First-principles data

Ge1 Pb3 Sc1 Ta1 (C2); DFT (r2SCAN) (remark: doubtful: it includes the strain energy of another functional's geometry); ΔH_mix relative to ScTaGe4 (F222) and ScTaPb4 (F222): 78.65 meV/atom